DFT results

Crystal & Space group & Case & Method & Result & observed \\
\hline
cubic LiZrRuSb & F-43m, #216 & - & HSE & computed lowest direct bandgap 2.464 eV; direction-averaged hole mass m$_{h}$ (harmonic mean) 0.590 m0 & - \\
wurtzite ZnS & P63mc & +1.5% uniaxial strain along [1-100] & GGA-PBEsol & computed lowest direct bandgap 2.099 eV & unstrained ZnS (2H, P63mc): band gap = 3.91 eV (2 K, gap at Gamma) \\